Computed values

PBEsol gives Si substituting for As (next to 1 As) in InAlAs2 (space group Amm2) (1 in 18) a substitution energy E_sub of 0.2 eV.

PET-OMAD-S (machine-learned potential) gives monoclinic Ba3Sr2Ca (space group No. 6) a formation energy from the elements of 0.0 eV per atom.

r²SCAN predicts that a tin dopant on an aluminum site in trigonal Al2C (space group No. 164) (1 in every 18 substituted) has a mean density of states in a window of roughly ±0.4 eV centred on EF of 0.128 states/eV per atom.

r²SCAN gives Sc2Ni2Si (space group C2/c) a lattice parameter along the a axis of 8.635 Å, a lattice parameter b of 5.060 Å, a unit cell dimension c of 7.172 Å, a ρ_calc of 5.137 g/cm^3, a mean nearest-neighbour distance of 2.472 Å and a conventional unit-cell parameter β of 103.8 deg.

HSE06 gives a neutral potassium-on-lead antisite in monoclinic K2PbHfSe4 (space group No. 10) (periodic cell with 32 atoms) a theoretical widest DOS gap near the Fermi level EF of 1.263 eV and a theoretical energy gap between occupied and unoccupied states of 0.000 eV.

HSE06 gives a neutral yttrium monovacancy in rhombohedral YInSe3 (space group No. 161) (periodic cell with 30 atoms) a theoretical widest DOS gap near the Fermi level EF of 1.036 eV, a theoretical energy gap between occupied and unoccupied states of 1.036 eV, a total spin magnetic moment of the cell of 1 μB and a largest on-site spin moment of 0.313 μB.

r²SCAN predicts that a (001)-oriented surface of tetragonal Ti2GeO6 (space group No. 136) (thickness t = 17.6 Å) has a surface energy γ of 2.0 J/m².

r²SCAN predicts that VPt3 (space group P63/mmc) has a mean density of states in a window of roughly ±0.4 eV centred on EF of 0.902 states/eV per atom, a spin polarisation in the vicinity of the Fermi level of 42.86 % and a largest on-site spin moment of 1.234 μB. As measured, VPt3 (phase not stated) has an ordered moment of 1 μB (for V, 1.7 K, atomically ordered).